DFT results

With PET-OMat-S (machine-learned potential), we obtain for V6AlSn (Amm2, No. 38) a formation enthalpy of -0.1 eV atom⁻¹. With r2SCAN meta-GGA, we obtain for HfZrPt2Ga4 (Amm2, No. 38) (at 16 GPa) a mean atomic volume of 15 Å3/atom. Calculations on Na2HgSiS2Se2 (C2, No. 5) with PET-OMAD-S+D3(BJ) (machine-learned potential) yield a K_0 of 39 GPa. Calculations on Sr2CdO3 (I4/mmm, No. 139) with r2SCAN meta-GGA (remark: doubtful) yield a harmonic mean of the directional hole effective masses of 1.332 m_0. With PET-MAD-S 1.6 (machine-learned potential), we obtain for In3PAsN (Imm2, No. 44) a K_0 of 79 GPa. Calculations on indium orthoniobate (InNbO4) (Pnc2, No. 30) (+1.2% biaxial strain parallel to (001)) with HSE06 hybrid DFT yield a calculated E_g of 4.8 eV. With r2SCAN meta-GGA, we obtain for Ti2WCu (P4/mmm, No. 123) a basal-plane resistivity due to electron-phonon scattering at room temperature of 31.03 micro-ohm cm, a ρ_ph(300 K) along c of 31.21 micro-ohm cm, an electron-phonon coupling strength λ of 0.638 and a mean free path of electrons at room temperature of 3.121 nm. With PBEsol+DMFT, we obtain for Ti2Ag2C (R-3m, No. 166) a largest paramagnetic-state d-shell local moment at long times of 0.066 μ_B, a largest instantaneous d-electron local moment of 1.572 μ_B and a QP mass enhancement of 1.111. Calculations on CaZnO2 (R-3m) with vdW-DF3-opt1 yield a mean atomic volume of 16 Å3/atom. Calculations on Ta10MoW (P-1, No. 2) with HISS yield a calculated E_g of 0.0 eV. Calculations on strontium scandate (SrSc2O4) (Fd-3m, No. 227) with r2SCAN+D3(BJ) yield a formation enthalpy of -3.6 eV atom⁻¹. Calculations on Hf5S2Se6Te2 (P3m1) with r2SCAN+rVV10 yield a K_0 of 33 GPa. Calculations on V4GaSnC2 (P-6m2, No. 187) with GGA-PBEsol yield a formation enthalpy of -0.5 eV atom⁻¹. Calculations on CdSnGeO4 (Pmc21) with GGA-PBEsol yield a mean atomic volume of 13 Å3/atom. With r2SCAN meta-GGA, we obtain for MgZnTe2 (R3m, No. 160) (+0.75% biaxial strain parallel to (0001)) a lattice parameter a of 4.469 angstrom, a length of lattice vector c of 21.79 angstrom, a mass per unit volume of 4.558 g/cc, an average nearest-neighbor distance ⟨d_NN⟩ of 2.695 angstrom, a minimum distance from Zn to its nearest neighbors of 2.655 angstrom and a longest Zn–X distance (X = first-shell neighbor) of 2.709 angstrom. With HSE06 hybrid DFT, we obtain for MgPb3SnS5 (R3m, No. 160) a calculated lowest direct bandgap of 0.771 eV.